Computed values

Mg+Sn co-substituted rocksalt GaN (cation-site fractions: 12.5% Mg, 12.5% Sn), zero external stress, random alloy modelled by one Ga36Mg6Sn6N48 SQS
functional: r²SCAN+rVV10
effective coordination of Ga atoms: 5.9
mean bond distance of Ga to its bonded neighbours: 2.117 Å
effective coordination of Sn atoms: 6.0
mean bond distance of Sn to its bonded neighbours: 2.159 Å
effective coordination of Mg atoms: 5.9
mean bond distance of Mg to its bonded neighbours: 2.199 Å

gaseous HfF2Cl2, name: dichlorodifluorohafnium
functional: binary-encounter-Bethe (BEB) theory on G0W0 levels//ωB97X-D3(BJ)
remark: not checked against measurements
total cross section for ionization by electron impact at 200 eV: 10.0 Å²
total cross section for ionization by electron impact at 500 eV: 6.11 Å²
total cross section for ionization by electron impact at 1000 eV: 3.77 Å²

gallium zinc oxide (amorphous, 5 Ga per 1 Zn), Ga atom (bonded to 6 O at 1.89 to 2.11 Å), quenched sample no. 5, free of defects
functional: r²SCAN
remark: such values missed their lab check; a learned potential made the glass
gallium-71 quadrupolar coupling C_Q: 17.7 MHz
quadrupolar asymmetry parameter ηQ: 0.26

amorphous In-Ga-Zn oxide (In:Ga:Zn = 1:3:6), O atom (bonded to 1 Ga and 2 Zn; 3.66 Å from the defect) at an O vacancy holding one H (charge -1; as H on metal; the missing O was bonded to 1 Ga and 3 Zn; nearest metals Zn at 1.5 Å, Ga at 1.7 Å, Zn at 2.0 Å, Zn at 2.3 Å and Ga at 3.4 Å)
functional: HSE06 on r²SCAN geometries
remark: such values missed their lab check; a learned potential made the glass; metals trap two of the electrons, and in HSE06 such forms are almost never as stable as charge +1
nuclear quadrupole coupling constant C_Q of ¹⁷O: 4.53 MHz